{"compound": "diamond cubic Si", "space_group": "Fd3̄m, no. 227", "system": "interstitial N atom (Nᵢ), charge 0, spin 1/2, about Cs symmetry, nucleus: Si with 4 Si at 2.33 to 2.36 Å, 3.72 Å from the atom with the most spin, mean of 2 alike", "method": "DD-PBE0 on HSE06 geometries", "remark": "the isotropic part lacks core polarization", "isotropic part of the ²⁹Si hyperfine tensor [MHz]": -21.2, "axial spin-dipolar term b of the ²⁹Si A-tensor (A∥ = a_iso + 2b) [MHz]": -3.28}